Simulation summary

Lu2IrCo in P4/mmm, #123 by WC → DOS near EF (about ±0.2 eV) 0.404 states/eV per atom, average Fermi velocity 5.488 10⁵ m/s, spin polarization P close to the Fermi level 25.54 %, maximum local spin moment 0.624 μB
A15 trichromium silicide, ε_biax = +3% in the (001) plane, all other strains zero by r2SCAN-L → DOS near EF (about ±0.2 eV) 0.749 states/eV per atom, strain energy per atom 37.41 meV per atom, average in-plane normal stress (+ tensile, − compressive) 16.55 GPa